Calculated properties

| Compound | Space group | System | Functional | Remark | Result |
|---|---|---|---|---|---|
| monoclinic O₆Ta₂V | C2/m | neutral vanadium-site vacancy, 36-atom cell | r²SCAN | - | calculated energy of the lowest unoccupied state relative to the highest occupied state 0.174 eV |
| orthorhombic Ge₃Mo₁₂Pt | Pmmm | Ge-site Sn (site 2 of 2), 1 in 6 | OFR2 | - | D(E) averaged from about 0.4 eV below to about 0.4 eV above EF 0.544 states/eV per atom |
| HfTiInN | P-3m1 | - | HSE06 | doubtful: it includes the strain energy of another functional's geometry | E_f -1.10 eV per atom |
| trigonal Ge | P3̄m1 | Cr substitutional, 1 in 36 | r²SCAN | - | a-axis lattice constant 4.003 angstrom; lattice parameter c 6.597 angstrom; average nearest-neighbor distance at the 4-coordinate dopant site 2.455 angstrom; volume change per atom 0.430 % |
| cubic AgBiCl₆Fr₂ | Fm3̄m | neutral Fr-site vacancy, 30-atom cell, from the pure elements | GGA-PBEsol | - | formation enthalpy 4.13 eV |
| trigonal La₆RhSb₂ | P31m | Sb-site Bi, 1 in 6 | GGA-PBEsol | - | substitution energy E_sub 0.48 eV |
| Ir2RhCo3 | P3m1 | (11-20) surface, 3.9 Å film | r²SCAN | - | total magnetic moment per atom 1.13 μ_B/atom |
| rhombohedral BaGa₄Pd₂Rh(112̄0) | R3̄m | 10.6 Å film | GGA-PBEsol | - | D(E) averaged from about 0.2 eV below to about 0.2 eV above EF 0.632 states/eV per atom |
| monoclinic Cd₂PbSe₃(010) | C2/c | 18.5 Å film | r2SCAN+rVV10 | - | ionization potential (IP) 4.79 eV |
| CsRbHCl | R3m | neutral Cs interstitial, 28-atom cell | r²SCAN | - | maximum atomic displacement in the host lattice 2.035 angstrom |
| monoclinic Ba₂S₄Si | P2₁/m | Si-site Ga, 1 in 4 | GGA-PBEsol | doubtful | substitution energy E_sub 1.67 eV |
| Ag6InSb | P4/mmm | Li substituting for Ag (next to 8 Ag, 2 In and 2 Sb), 1 in 24 | GGA-PBEsol | - | D(E) averaged from about 0.4 eV below to about 0.4 eV above EF 0.270 states/eV per atom |
| Mg5MnS6 | C2/m | - | LDA | - | calculated widest gap in the density of states around EF 1.282 eV; calculated energy of the lowest unoccupied state relative to the highest occupied state 1.282 eV |
| orthorhombic NiRb₂S₂(100) | Immm | 10.3 Å film | HISS | - | ionization potential (IP) 2.19 eV |
| trigonal HfS₄Se₂Zr₂ | P3m1 | Hf-site Lu, 1 in 4 | HSE06+D3(BJ) | - | calculated widest gap in the density of states around EF 1.148 eV; calculated energy of the lowest unoccupied state relative to the highest occupied state 0.000 eV |
| Sr2ZnPBi | P21/m | (010) surface, 6.7 Å film | HSE06 | - | surface energy σ 0.73 J/m2 |
| trigonal ordered Ga₀.₂₅Al₀.₇₅Sb | P3m1 | Ga-site Ge, 1 in 4 | r²SCAN | - | substitution energy E_sub 1.21 eV |
| tetragonal CrH₅Rb₂ | P4/mmm | neutral Cr-site vacancy, 32-atom cell, from the pure elements | r2SCAN+rVV10 | not the ground state | formation enthalpy 1.42 eV |
| orthorhombic ordered In₀.₂Ga₀.₂Al₀.₆P(100) | Imm2 | 5.9 Å film | GGA-PBEsol | - | ionization potential (IP) 5.45 eV |
| monoclinic Se₄SnZr | P2/m | ultrathin sheet, 2 layers | r2SCAN+D3(BJ) | doubtful | workfunction 6.17 eV |
| trigonal Cl₆CsMgTl(112̄0) | P312 | 13.3 Å film | HLE16 | - | electron affinity χ 6.76 eV |
| Ta2MoMn | P4/mmm | (110) surface, 11.0 Å film | rev-vdW-DF2 | doubtful: it includes the strain energy of another functional's geometry | surface energy σ 3.00 J/m2 |
| Zr8C3N5 | Cm | neutral Zr vacancy (site 3 of 8), 48-atom cell, from the pure elements | BEEF-vdW | doubtful: it includes the strain energy of another functional's geometry | formation enthalpy 5.08 eV |
| orthorhombic AlBiO₃ | Pcca | - | SevenNet-0 (machine-learned potential) | - | volume per atom 13.9 A^3/atom |
| rhombohedral BaCo₃NiO₈ | R3̄m | Ni-site Cu, 1 in 4 | vdW-DF-C09 | doubtful: the moment doesn't fit the electron count, so bands are partly filled on this k-mesh | total magnetic moment per cell 6.859 Bohr magnetons; largest local spin magnetic moment μ_spin 0.757 Bohr magnetons |
| Hf5Ge3 | P63/mcm | Ti substituting for Hf (8-fold site), 10% Ti | GGA-PBEsol | - | D(E) averaged from about 0.4 eV below to about 0.4 eV above EF 0.512 states/eV per atom |
| tetragonal CaGaRh₂Si | I4mm | Si-site Zn, 1 in 5 | HSE06 | - | substitution energy E_sub 1.71 eV |
| rhombohedral AlCaCuZn | R3m | neutral Al-site vacancy, 32-atom cell | MGGAC | - | D(E) averaged from about 0.4 eV below to about 0.4 eV above EF 0.400 states/eV per atom |
| trigonal Cd₃Se₅TeZn₃ | P3m1 | - | DD-r2SCANH | - | calculated widest gap in the density of states around EF 1.752 eV; calculated energy of the lowest unoccupied state relative to the highest occupied state 1.752 eV |
| monoclinic C₄HfW₃(010) | C2/m | 7.8 Å film | HSE06 | - | D(E) averaged from about 0.2 eV below to about 0.2 eV above EF 0.357 states/eV per atom |
| monoclinic ordered GeS₀.₅Se₀.₂₅Te₀.₂₅(010) | P2₁/m | 3.9 Å film | WC | doubtful: it includes the strain energy of another functional's geometry | surface energy σ 0.23 J/m2 |
| MgBrAt | C2/m | sheet, 1 layer | r2SCAN+D3(BJ) | - | ionization potential (IP) 6.02 eV |